compound	space group	system	functional	result
benitoite-type KMgO₉P₃	-	hole carriers	HSE06 + spin-orbit coupling	S (900 K, doping 1e+18 cm⁻³) 794 uV/K; S (900 K, doping 1e+19 cm⁻³) 596 uV/K; S (900 K, doping 1e+20 cm⁻³) 397 uV/K; S (900 K, doping 1e+21 cm⁻³) 199 uV/K
BF₅V	C2/c, no. 15	-	r2SCAN+U	minimum B–F interatomic distance 1.40 Å; minimum V–F interatomic distance 2.00 Å